First-principles data

Task: estimate the r2SCAN+rVV10 result for the (001) surface of monoclinic GeO2 (P21/c) (7.0 Å film).
Answer: electron affinity (EA) 5.1 eV

Q: What does DFT (r2SCAN) give for the P$_{S}$ defect (site 1 of 3) in a sheet of AlInS$_3$ (sublattice concentration 1/24) (remark: doubtful)?
A: The electron affinity (EA) is 5.5 eV.

Task: estimate the hybrid DFT (HSE06) result for the (010) surface of CuGeNO (Pmc21) (13.5 Å film).
Answer: electron affinity (EA) 4.3 eV

Task: estimate the HISS result for the V$_{Te}^{×}$ defect in a sheet of MoWSe$_2$Te$_2$ (36-atom supercell) (remark: doubtful).
Answer: electron affinity (EA) 4.0 eV

Task: estimate the r2SCAN+rVV10 result for the (11$\bar{2}$0) surface plane of rhombohedral PbMgSe$_2$ (No. 160) (6.0 Å thick film).
Answer: electron affinity (EA) 3.4 eV

Task: estimate the TM result for a two-dimensional structure of monoclinic RhBiBr$_6$ (No. 5) (thickness 1 layer).
Answer: electron affinity (EA) 4.6 eV

Task: estimate the hybrid DFT (HSE06) result for the (010) surface of PbCdSnTe3 (Imm2) (6.3 Å film).
Answer: electron affinity (EA) 3.9 eV

Task: estimate the vdW-DF3-opt1 result for the (100) surface plane of monoclinic BaSF (No. 12) (5.9 Å thick film).
Answer: electron affinity (EA) 1.7 eV